Calculated properties

r2SCAN predicts that ordered RbMo0.5W0.5Cl6 (R-3m) (+1.5% biaxial strain in the (0001) plane) has a spin polarisation near the Fermi level of 87.96 % and a largest spin moment on one atom of 1.248 μB.